Calculated properties

Si(100)(2×1)-H, one H atop each dimer atom, etch step (*Si)2(*SiH)SiCl + Cl2(g) → (*Si)2SiCl2 + *SiHCl (Cl2 breaking the Si-Si dimer bond), simulation cell with a 1.18 nm² cross-section parallel to the surface | r²SCAN+rVV10 | ZPVE correction to the activation barrier from the adsorbed state -0.02 eV | zero-point energy correction to the transition-state energy, relative to the separated reactants 0.00 eV | ZPE correction to E$_{ads}$ before reaction 0.02 eV | ZPVE correction to ΔE$_{rxn}$ (product relative to separated reactants) 0.06 eV
bare Mo(110) surface, F atom (in F4W; bonded to W) of the adsorbed product of the step WF5* → WF4* + F* (earlier: WF6 dissociates at its bond to F), 0.89 nm⁻² coverage | PBEsol ΔSCF on r²SCAN+rVV10 geometries (remark: not checked against measurements; the product may have lower forms) | F 1s core-level shift (CLS) from F bound to W in gas-phase WF$_{6}$ after conversion to the vacuum scale by adding the adsorbate-free surface's work function -3.86 eV
amorphous MoO$_{3}$ with 4.1 OH/nm² (model of the native oxide on Mo), reaction O-H* + Ru(C6H6)(chd) → O-Ru(C6H6)(chd·H)* (Ru(C6H6)(chd) = (benzene)(1,3-cyclohexadiene)ruthenium), cell footprint 1.46 nm², gas pressure set to 10 Pa | transition-state theory on rev-vdW-DF2//r²SCAN+rVV10 (remark: this method missed its lab check on sticking probabilities; a lower path may exist; from a constrained structure, not a true saddle; its electronic state is in doubt; one patch of a glass that a learned potential made; with estimated vibrations) | Arrhenius activation energy at 250 °C, relative to the adsorbed state 1.45 eV | log10(k/s⁻¹) from the adsorbed state at 250 °C -1.4 | log10 of the rate constant of the reverse reaction in s⁻¹ at 250 °C -1.1 | log10(r$_{fwd}$ / s⁻¹) per site at 250 °C, reverse reaction neglected -3.3
PSG with a 1:8 P:Si atomic ratio (modeled as Si$_{32}$P$_{4}$O$_{74}$), one N2 molecule, energetically preferred site in one glass model, centered 2.99 Å from the nearest atom of the unperturbed network, closest approach N–O at 2.92 Å | r²SCAN+rVV10 (remark: not checked against measurements; the glass is a bond-switching model) | energy of solution from the gas phase (negative if energetically favourable) -0.21 eV | ΔZPE of dissolution 0.02 eV
gas-phase oxidative-addition pathway from Pt(CH$_{3}$)$_{2}$ + CH$_{3}$CH$_{2}$I to Pt(C$_{2}$H$_{5}$)(CH$_{3}$)$_{2}$I | ωB97X-D3(BJ) | interatomic distance of the former C–I bond in the product 3.69 angstrom | Mayer bond order between the formerly bonded C and I atoms in the product 0.03 | length of the newly formed Pt–C bond in the product 2.01 angstrom | Mayer bond order of the new Pt-C bond in the product 0.95 | length of the newly formed Pt–I bond in the product 2.61 angstrom | Mayer bond order of the new Pt-I bond in the product 0.78
Zn(iPr)2 adsorbed on hydroxylated α-Al2O3(0001), with 15.3 bridging OH per nm², coverage 0.73 per nm², intact | r²SCAN+rVV10 | length of the shortest adsorbate-to-surface Zn-O bond 2.15 angstrom | largest Δd(Zn-C) on adsorption 0.067 angstrom
amorphous SiO$_{2}$ after drying, with exposed, strained Si and a free OH coverage of 1.4 per nm², methylsilane adsorbed, cell footprint 1.45 nm² | transition-state theory on ωB97M-V//r²SCAN+rVV10 (remark: not checked against measurements; one patch of a glass that a learned potential made; the slab has a lower form) | Arrhenius activation energy for molecular desorption (250 °C) 0.35 eV | decadic logarithm of the molecular desorption rate constant in s⁻¹ at 150 °C 11.0 | decadic logarithm of the molecular desorption rate constant in s⁻¹ at 250 °C 11.8 | decadic logarithm of the molecular desorption rate constant in s⁻¹ at 350 °C 12.3 | decadic logarithm of the molecular desorption rate constant in s⁻¹ at 450 °C 12.6
the gas-phase dissociation MoCl(CO)2 → MoCl(CO) + CO | r²SCAN-D4//ωB97X-D3(BJ) (remark: not checked against measurements; a ground state's spin is unsure) | bond dissociation energy D_0 1.53 eV
the gas-phase dissociative electron attachment e⁻ + Te(SiMe3)Cl → TeCl + SiMe3⁻ | PBE0-D3(BJ)//ωB97X-D3(BJ) (remark: not checked against measurements) | thermodynamic energy threshold E$_{thr}$ at 0 K 2.12 eV
monoclinic (P21/c) HfO2 with La on 3.12% of the cation sites and Nb on 3.12% of the cation sites, stress-free, one quasi-random Hf30LaNbO64 cell | hybrid DFT (HSE06) (remark: not checked against measurements) | calculated energy band gap (counting any defect levels) 4.56 eV
RuAl in Pm-3m, step along [011] on the Al-ended (100) surface, unreconstructed, one layer high, from the vicinal (2 -1 1) surface with terraces 4.2 Å wide, lowest-energy edge termination in PBEsol at midway chemical potentials, whose least coordinated atom is Al with 6 neighbours, stoichiometric, for the Al atom with 10 neighbours within 3.09 Å | DFT (PBEsol) | outward relaxation perpendicular to the vicinal surface relative to the bulk-terminated position -0.02 angstrom | average bond length change relative to bulk 0.4 %
gallium phosphide, interstitial phosphorus, charge 0, spin 1/2, about Cs symmetry, nucleus: P with 1 P at 2.10 Å and 3 Ga at 2.31 to 2.41 Å, 2.1 Å from the atom with the most spin | DD-PBE0 on HSE06 geometries | site spin magnetisation (Voronoi-cell integration) 0.134 electrons
amorphous In-Ga oxide (In:Ga = 1:5), O atom (bonded to 1 In and 3 Ga at 1.95 to 2.19 Å), defect-free, quenched sample 1 | HSE06 on r²SCAN geometries (remark: such values missed their lab check; a learned potential made the glass) | C_Q(¹⁷O) 1.99 MHz
IGZO in #10, indium vacancy, with an ordered cation distribution, In sublattice site surrounded by 6 O at 2.19 Å on average, net spin moment 2 μB when the charge is -1 and 1 μB when it is -2 | hybrid DFT (HSE06) (remark: one charge is never the lowest (negative U); the carrier changes its orbital on the way; from an extrapolated curve; such barriers missed their lab check, and real ones can be far lower) | ΔE$_{b}$ for electron capture, q = -1 (classical, from potential energy curves along the configuration coordinate) 0.05 eV | E$_{b}$ (Marcus), electron capture, q = -1 0.09 eV | classical hole trapping barrier from configuration-coordinate potential energy curves, defect charge -2 before capture 0.02 eV | Marcus activation energy for hole capture by the defect in charge state -2 0.01 eV
pristine p(2×2)-reconstructed Ge(100) with buckled dimers, C atom (bonded to 3 H and C) of intact adsorbed acetic acid, 0.78 nm⁻² coverage | r²SCAN ΔSCF on r²SCAN+rVV10 geometries (remark: not checked against measurements) | initial-state contribution to the C 1s core-level shift relative to C bonded to 3 H and C in gas-phase AcOH 1.19 eV
tetragonal P42/nmc Hf$_{0.5}$Zr$_{0.5}$O$_{2}$ with Ca substituting 3.12% of the cation sites and charge-compensating vacancies on 1.56% of the O sites, film constrained in plane to the (111) net of the polar phase, biaxially strained by -3%, own lowest-energy orientation, alloy modeled by one Zr$_{16}$Hf$_{15}$CaO$_{63}$ SQS | HSE06 on r²SCAN+rVV10 geometries (remark: not checked against measurements; the tetragonal cell is distorted, and is tetragonal only on average) | calculated energy band gap (counting any defect levels) 5.13 eV
elementary step *Al(N(CH$_{3}$)$_{2}$)3I → *Al(N(CH$_{3}$)$_{2}$)3 + *I over the Al-terminated Al$_{3}$Ta (110) facet | rev-vdW-DF2 | d(Al–I) at the transition state for the bond being cleaved 3.35 angstrom | ν‡ (magnitude of the imaginary frequency, fixed slab) 40 cm^-1 | net adsorbate charge at the transition state from Bader analysis -1.16 e | ZPE difference between transition state and initial state -0.03 eV
a-Si$_{3}$N$_{4}$ with 4.3 NH$_{2}$/nm² and 4.3 NH/nm², reaction N-H* + HfCp2Cl2 → N-Hf(C5H5)2Cl* + HCl (HfCp2Cl2 = dichlorobis(cyclopentadienyl)hafnium), cell footprint 1.16 nm², gas pressure set to 10 Pa | transition-state theory on rev-vdW-DF2//r²SCAN+rVV10 (remark: this method missed its lab check on sticking probabilities; its edge-sharing tetrahedra may be unusually reactive; one patch of a glass that a learned potential made; the slab has a lower form) | log10 of the reactive uptake coefficient at 250 °C -7.3
gaseous Ta(NMe2)3, name: tris(dimethylamido)tantalum | binary-encounter-Bethe (BEB) theory on Hartree-Fock orbitals with an ωB97M-V threshold (remark: not checked against measurements; Hartree-Fock's electronic state may differ from DFT's) | total ionisation cross section σ$_{ion}$ for 8 eV electrons 2.09 Å² | total ionisation cross section σ$_{ion}$ for 10 eV electrons 3.32 Å² | total ionisation cross section σ$_{ion}$ for 12 eV electrons 4.90 Å² | total ionisation cross section σ$_{ion}$ for 15 eV electrons 7.42 Å² | total ionisation cross section σ$_{ion}$ for 20 eV electrons 13.1 Å² | total ionisation cross section σ$_{ion}$ for 30 eV electrons 21.6 Å²
brookite TiO$_{2}$ with 1 substitutional Pb_Ti and 1 V_O in 8 formula units, energetically preferred among sampled configurations, mechanically free, P1 structure | r²SCAN+rVV10 (remark: not checked against measurements; the brookite cell is partly reconstructed; the brookite cell's phonons weren't tested) | shortest lattice parameter 5.145 angstrom | median cell edge length 5.523 angstrom | longest lattice parameter 9.484 angstrom | volume per f.u. 33.52 Å3 | largest atomic shift from an ideal position 0.76 angstrom
dissociation of adsorbed H$_{2}$O into adsorbed OH and H on Ni/Si-terminated NiSi(010) (b < a < c setting) | optB88-vdW//rev-vdW-DF2 (remark: not checked against measurements) | reaction energy for separately adsorbed reactants and products -1.13 eV
a shorted capacitor of wurtzite GaN (0001) between Ti-ended TiN(111) electrodes, 8 cation planes thick, rock-salt TiN strained to fit the film, abrupt single-domain model | HSE06 band edges on the r²SCAN+rVV10 line-up (remark: this method missed its lab check; the electrode is strained by up to 6.6%; carriers spilled into the film in r2SCAN+rVV10, so barriers and fields reflect a pinned band edge, not the interface; in GaN, electron barriers came out too high and hole barriers too low) | electron Schottky barrier height with polarization pointing away from the interface 0.34 eV | electron Schottky barrier height with polarization pointing toward the interface 1.14 eV | E$_{F}$ − E$_{V}$ at the interface that the polarisation points away from 2.90 eV | hole barrier height for polarization directed toward the interface 2.11 eV
clean monoclinic WO$_{3}$(001), ordered monolayer of the amine C8H19N (R-NH2 → RNH2*, R = octyl), molecular coverage 1.84 nm⁻², 1 per periodic cell | rev-vdW-DF2 | number of gauche dihedrals in the tail chains 0 per cell | mean number of surface anchoring bonds 1 per molecule | N(molecule)–W(surface) bond length 2.35 angstrom
a-In-Zn-O (In:Zn = 2:1) containing an H_i defect, sample-averaged | DFT (r2SCAN) (remark: a learned potential made the glass; not checked against measurements; the RPA puts such levels lower in energy) | position of the (+1/-1) defect level below the bottom of the conduction band (energetically most favourable site for each charge, hydride centres only at -1) -1.38 eV
magnesium oxide, oxygen vacancy next to nitrogen substituting for oxygen, charge +1, atom: Mg with 4 O at 1.98 to 2.13 Å and 1 N at 2.03 Å, 2.0 Å from the defect | DFT (r2SCAN) | net Bader charge on Mg in the ground state 1.63 e | Bader charge difference Δq of Mg (defective minus pristine crystal) -0.04 e
Be_Al at the 180° domain wall parallel to (11$\bar{2}$0) in hexagonal wurtzite AlN, armchair polarity-inversion boundary, defect charge -1, one per 107 Å² of interface, migration without kinks or bulging | HSE06 on r²SCAN+rVV10 geometries (remark: not checked against measurements) | activation energy for motion of an equal area of pristine domain wall 2.017 eV
amorphous HfO$_{2}$ with 6.7×10¹⁴ OH/cm², reaction O-H* + Hf(MeCp)2Me(OMe) → O-Hf(MeCp)2(OMe)* + CH4 (Hf(MeCp)2Me(OMe) = methoxo(methyl)bis(methylcyclopentadienyl)hafnium) at a full inhibitor layer of acetylacetone (enol) (bound by Hacac + OH* → C5H7O2* + H2O; 3.3 per nm²), less one molecule per cell,, cell footprint 1.19 nm², gas pressure set to 10 Pa | transition-state theory on optB88-vdW//r²SCAN+rVV10 (remark: not checked against measurements; an unconfirmed saddle; one patch of a glass that a learned potential made; the separated products may be too high; with estimated vibrations) | log10 of the net rate per site in s⁻¹ at 150 °C, ignoring competing reactions -13.8 | log10 of the net rate per site in s⁻¹ at 250 °C, ignoring competing reactions -12.1 | log10 of the net rate per site in s⁻¹ at 350 °C, ignoring competing reactions -10.9
reactant complex of the gas-phase ligand exchange Ni(tmeda)Cl2 + AlH(CH3)2 → NiH(tmeda)Cl + Al(CH3)2Cl, triplet; tmeda: tetramethylethylenediamine | ωB97X-D3(BJ) | d(Ni–Cl) for the bond broken by the reaction 2.28 angstrom | Ni–Cl Mayer BO (bond cleaved in the reaction) 0.65 | d(Al–H) for the bond broken by the reaction 1.62 angstrom | Al–H Mayer BO (bond cleaved in the reaction) 0.84 | distance between the Ni and H atoms that become bonded in the reaction 3.89 angstrom | Ni-H Mayer bond order (bond formed by the reaction) 0.00
aluminum antimonide, chromium substituting for aluminum, dopant-favourable growth limit, (Δμ_Cr, Δμ_Al) = (-0.13, -0.31) eV with respect to the elements | r²SCAN+rVV10 with HSE06 band edges (remark: not checked against measurements) | charge-state +1 formation energy (E$_{F}$ at the VB maximum) 1.35 eV | charge-state 0 formation energy (E$_{F}$ at the VB maximum) 1.64 eV | charge-state -1 formation energy (E$_{F}$ at the VB maximum) 2.46 eV | charge-state -2 formation energy (E$_{F}$ at the VB maximum) 3.91 eV | formation energy ΔE$_{f}$ with the Fermi level at the center of the bandgap 1.58 eV
In(OH)$_{2}$(H$_{2}$O)–OGa(OH)$_{2}$(H$_{2}$O) in aqueous solution, before any attack on the bond shown by the dash, its lowest tautomer has a proton moved | ωB97M-V/SMD//B3LYP-D4 | WBI(In–O_leaving) 0.37 | IAO charge on the central In atom 1.69 e | charge of the departing O atom in the intrinsic atomic orbital basis -0.87 e | HOMO eigenvalue -10.788 eV | E$_{LUMO}$ (possibly a diffuse state) -0.016 eV
the reaction 3 Rh(CH2CHCH2)3(g) + 2 Si2H6(g) → Rh3Si4(s) + 9 CH3CHCH2(g) + 3/2 H2(g) | r²SCAN+rVV10//rev-vdW-DF2 (remark: this method missed its lab check, putting depositions too far uphill) | ΔE$_{el}$ for the reaction -12.09 eV | Gibbs free energy of reaction at 200 °C and 1 bar partial pressure of each gas -15.99 eV | Gibbs free energy of reaction at 300 °C and 1 bar partial pressure of each gas -16.88 eV | Gibbs free energy of reaction at 400 °C and 1 bar partial pressure of each gas -17.75 eV
a-InGaZnO (In:Ga:Zn = 3:1:2), O atom (bonded to 3 In and 1 Ga; 2.48 Å from the defect) at interstitial H (charge -1; as H on metal; nearest metals Ga at 1.8 Å, In at 1.8 Å, Zn at 2.9 Å, In at 3.0 Å and In at 3.3 Å) | HSE06 on r²SCAN geometries (remark: such values missed their lab check; a learned potential made the glass; usually not the lowest form at this charge) | C_Q(¹⁷O) -2.37 MHz